Computed values

r2SCAN meta-GGA run on rubidium calcium chloride (RbCaCl3) [P4/mbm, no. 127], (101) surface, 6.5 Å film finished: conduction band minimum below the vacuum level = 0.96 eV
PET-OMat-S (machine-learned potential) run on UBi2 [P4/nmm], (100) surface, 8.8 Å film (remark: not the ground state) finished: specific surface energy = 0.67 J/m^2